YCa3B24 [Cmmm]
functional: DFT (r2SCAN)
Ca 3d partial density of states at the Fermi level per eV per Ca atom: 0.10
Y 4d partial density of states at the Fermi level per eV per Y atom: 0.38
B 2p partial density of states at the Fermi level per eV per B atom: 0.030

Hf2NbSb [P4/mmm]
functional: DFT (r2SCAN)
modulus of rigidity: 73.5 GPa
Young's modulus of elasticity: 186 GPa
Poisson's ratio (μ): 0.27
density: 11.5 g/cm3
bulk modulus under hydrostatic loading: 134 GPa
universal elastic anisotropy index: 0.18

BSF [P2_1/m]
functional: r2SCAN+rVV10
splitting of the top two valence bands: 0.18 eV

CdCs2GeS4 [Fddd]
functional: r2SCAN+rVV10 shifted to the HSE06 gap
direct absorption onset at α = 1 μm⁻¹: 3.89 eV
calculated E_onset − E_g: 0.24 eV
direct absorption onset at α = 10 μm⁻¹: 4.26 eV
coefficient of direct absorption for 589 nm light: 0.00 per μm
limiting efficiency of a 0.5-micrometre-thick solar cell based on the direct absorption spectrum: 0.1 %

Cu5Pt6Sc [P2/m]
functional: DFT (r2SCAN)
ρλ along the worst axis: 16.5 ×10⁻¹⁶ Ω m²

AmCuFr2Cl6 [Fm-3m]
functional: r2SCAN+rVV10
remark: One compound that might be among its lowest competing phases, Fr3Am5Cl18 (structure by analogy, space group P-6, with 26 atoms in its primitive cell), went uncalculated, so the energy above the hull may be too low
E_above_hull: 1 meV atom⁻¹

Ta2MnZnO8 [C2]
functional: hybrid DFT (HSE06)
calculated electronic band gap: 3.09 eV

C30H24CoN4O8 [P-1]
functional: r2SCAN+rVV10 shifted to the HSE06 gap
refractive index in the long-wavelength limit: 1.79
optical permittivity ε_opt: 3.20
RI at 589 nm: 1.84
long-wavelength birefringence: 0.469
birefringence value (Δn) at λ = 589 nm: 0.542
V-number: 18